Within DFT-LDA, phosphorus substituting for silicon (next to 1 C) in Si<sub>4</sub>CGe<sub>3</sub> (R3m) (substituted fraction x = 1/16) is found to have a density of states within about 0.4 eV of the Fermi energy of 0.123 states/eV per atom. A neutral native oxygen interstitial in IrBa<sub>2</sub>O<sub>4</sub> (I4/mmm) (35-atom supercell) was studied in DFT-LDA, where its density of states within about 0.4 eV of the Fermi energy equals 0.547 states/eV per atom. An isolated sheet of YCl was studied in GGA-PBEsol, where its density of states within about 0.4 eV of the Fermi energy equals 1.095 states/eV per atom. Within GGA-PBE, Zr<sub>2</sub>Ag (I4/mmm) is found to have a density of states within about 0.4 eV of the Fermi energy of 0.712 states/eV per atom. Within r²SCAN, silicon substituting for germanium in Co<sub>2</sub>YGe<sub>2</sub> (I4/mmm) (substituted fraction x = 1/10) is found to have a density of states within about 0.4 eV of the Fermi energy of 0.564 states/eV per atom. C15 NbCo2 (Fd-3m) was studied in GGA-PBE, where its density of states within about 0.4 eV of the Fermi energy equals 1.585 states/eV per atom and its near-E<sub>F</sub> spin polarization equals -3.25 %. Within GGA-PBE, ordered In<sub>0.5</sub>Ga<sub>0.5</sub>Se (P4/mmm) is found to have a density of states within about 0.4 eV of the Fermi energy of 0.411 states/eV per atom. Li<sub>4</sub>Nb<sub>3</sub>Ti (Im-3m) was studied in GGA-PBE, where its density of states within about 0.4 eV of the Fermi energy equals 0.647 states/eV per atom.